DFT results

We ran r2SCAN+D3(BJ) on TiAu2 (space group I4/mmm) and found that its total magnetic moment per atom is 0.18 Bohr magnetons per atom. When VSeBr (space group P21/m) (at 2 GPa) is calculated with PET-OMat-S+D3(BJ) (machine-learned potential) (remark: doubtful: it relaxed to a cell whose proportions differ from the given one's by over 8%), the cell volume per atom is 19.6 Å³ per atom. We ran r2SCAN on MgCdSSe (space group P3m1) (at 2 GPa) and found that its ΔV/V_0 is -3.350 %. When BaSrLaRuO6 (space group R3) is calculated with PBEsol+DMFT (remark: not the ground state), the maximum long-time d-shell magnetic moment in the paramagnetic phase is 2.401 μ_B and the largest instantaneous d-electron local moment is 2.710 μ_B. When ordered Mg0.75Hg0.25S (space group Cmmm) is calculated with HSE06, the calculated band-gap energy is 1.05 eV. We ran r2SCAN on InAl2GaAs2Sb2 (space group Pm) (+1.5% biaxial strain in the (010) plane, other dimensions held) and found that its strain energy E_s is 5.452 meV atom⁻¹ and its avg. in-plane stress (+ = tension) is 2.065 GPa. When AuNi7 (space group Fm-3m) is calculated with HSE06 (remark: doubtful), the Voigt–Reuss–Hill shear modulus is 114.6 GPa, the Young's modulus (Voigt–Reuss–Hill average) is 276.9 GPa, the elastic stiffness coefficient c11 is 212.6 GPa, the elastic stiffness coefficient c12 is 130.9 GPa, the elastic stiffness coefficient c44 is 221.3 GPa and the isotropic Poisson ratio (VRH) is 0.208. When NbSe2Br2 (space group C2/m) is calculated with HSE06+D3, the lowest zone-centre optic mode frequency (negative when imaginary) is 56.89 1/cm.